DFT results

Al7BN8 (space group No. 8), bismuth on the boron site, alloy with an ordered atomic arrangement by r2SCAN meta-GGA => number of unpaired electrons in the +2 charge state 0.0, number of unpaired electrons in the +1 charge state 1, number of unpaired electrons in the 0 charge state 0.0, number of unpaired electrons in the -2 charge state 0.0, μ_Bi in the PAW sphere at defect charge state q = +1 0.06 μB
tetragonal perovskite BaTiO3, niobium on the barium site by r2SCAN meta-GGA (remark: the perfect host is probably unstable at 0 K; the spin is unsure) => number of unpaired electrons in the +3 charge state 0.0, number of unpaired electrons in the +2 charge state 1
A-La2O3, cobalt on the lanthanum site by r2SCAN meta-GGA => number of unpaired electrons in the -3 charge state 1, μ_Co in the PAW sphere at defect charge state q = +4 2.39 μB, μ_Co in the PAW sphere at defect charge state q = +3 2.27 μB, μ_Co in the PAW sphere at defect charge state q = +1 3.11 μB, μ_Co in the PAW sphere at defect charge state q = 0 2.94 μB, μ_Co in the PAW sphere at defect charge state q = -1 2.58 μB
Mg3CdTe4 (space group P-43m), Bi on Cd's site, an ordered alloy by r2SCAN+rVV10 => number of unpaired electrons in the +1 charge state 0.0, number of unpaired electrons in the 0 charge state 1, number of unpaired electrons in the -1 charge state 0.0, μ_Bi in the PAW sphere at defect charge state q = 0 0.46 μB
In3AlAs4 (space group P-43m), Nb on Al's site, an ordered alloy by r2SCAN+rVV10 (remark: the spin is unsure) => number of unpaired electrons in the +2 charge state 0.0, number of unpaired electrons in the +1 charge state 1, number of unpaired electrons in the 0 charge state 2, μ_Nb in the PAW sphere at defect charge state q = +1 0.73 μB, μ_Nb in the PAW sphere at defect charge state q = 0 1.32 μB